compound & symmetry & case & theory & remark & result \\
\hline
GaSbSe$_4$ & P$\bar{4}$2c & - & PET-OMat-S+D3(BJ) (machine-learned potential) & - & c$_{44}$ 6.39 GPa; polycrystalline Poisson's ratio ν (Hill average) 0.342 \\
CaZn$_4$O$_5$ & C2/m & - & MACE-MPA-0 (machine-learned potential) & - & atomic volume 11.0 Å³ per atom \\
MgZrIrIn & F$\bar{4}$3m & -1.5% isotropic strain within the (001) plane & PBEsol & - & minimum optical phonon frequency ω$_{min}$ at the Γ point (imaginary modes negative) 132.1 cm⁻¹ \\
ZnGeTeO$_6$ & P312 & - & PBEsol & - & c$_{13}$ 72.21 GPa; c$_{33}$ 179.8 GPa; c$_{44}$ 40.47 GPa; polycrystalline Poisson's ratio ν (Hill average) 0.316; v$_L$ (polycrystal) 6.051 km s⁻¹; polycrystalline transverse sound velocity 3.136 km s⁻¹ \\
SrPbCl$_4$ & R$\bar{3}$m & periodic 1/1 multilayer & v2-sregTM & - & effective mass of electrons 0.73 m_0 \\
Mo$_3$Rh$_2$Pt & P4/mmm & - & SevenNet-0 (machine-learned potential) & - & atomic volume 15.1 Å³ per atom \\
Mo$_3$B$_4$ & Immm & - & r²SCAN & without LO-TO splitting & maximum zone-center phonon frequency (no LO-TO splitting) 773 cm⁻¹ \\
Cs6OTe2 & Fm-3m & - & SevenNet-l3i5 (machine-learned potential) & - & bulk modulus 14 GPa \\